DFT results

formula	space group	functional	formation energy from the elements [eV atom⁻¹]
In<sub>3</sub>Se<sub>2</sub>	#166	r2SCAN	-0.49
Y<sub>3</sub>Ni<sub>2</sub>Ge<sub>3</sub>	#63	r2SCAN	-0.88
La3Ni2Ge2	Pbcm	PBEsol	-0.67
Ti<sub>5</sub>O	#15	r2SCAN	-1.02
Bi<sub>2</sub>GeO<sub>5</sub>	#36	r2SCAN	-1.53
Zr7N8	C2/m	r²SCAN+rVV10	-1.96
CrMnSb<sub>2</sub>	#164	r2SCAN	-0.19
Cu<sub>2</sub>ZnGeSe<sub>2</sub>S<sub>2</sub>	#31	HSE06+D3	-0.51
CaAg<sub>2</sub>Au<sub>4</sub>	#139	r2SCAN	-0.38
TaO(AsO<sub>4</sub>)	#62	r²SCAN+rVV10	-2.23
Na4Mn5O12	C2/c	r2SCAN	-2.00
PdSbTe	P213	r²SCAN+rVV10	-0.38
ZnTaO<sub>3</sub>	#2	r²SCAN+rVV10	-2.41
MgNiSiO<sub>4</sub> olivine	-	r²SCAN+U	-2.59
PbGeS2	R3m	r²SCAN+rVV10	-0.39
Cu<sub>2</sub>MgSnS<sub>4</sub>	#121	r²SCAN+rVV10	-0.74
La<sub>10</sub>Si<sub>8</sub>O<sub>3</sub>	#191	r²SCAN+rVV10	-1.51
Rb<sub>2</sub>CrO<sub>3</sub>	#63	r²SCAN+U	-1.95
BaRhSn	#14	r2SCAN	-0.68
K3SbS3	P213	r²SCAN+rVV10	-1.17
LiSnP	#166	vdW-DF-cx	-0.37
Ag<sub>3</sub>SnTe<sub>3</sub>	#148	r2SCAN	-0.12
orthorhombic BaTiOF4	Pca21, No. 29	HSE06	-3.73
RbPbAsO<sub>4</sub>	#62	r²SCAN+rVV10	-1.68
Cu3AsSe3S	Cm	r2SCAN	-0.22
K<sub>4</sub>Si<sub>23</sub> clathrate	-	r2SCAN	-0.03
Y<sub>2</sub>Zn<sub>3</sub>	#63	r2SCAN	-0.40
double perovskite Sr2ZnIrO6	P21/c	r2SCAN	-2.02
Cr2VTe4	C2/m	r2SCAN	-0.51
YMn2Si2	I4/mmm	r2SCAN	-0.63
Zr<sub>3</sub>SnO<sub>8</sub>	#3	r2SCAN	-3.23
CrPtAl	#194	r2SCAN	-0.73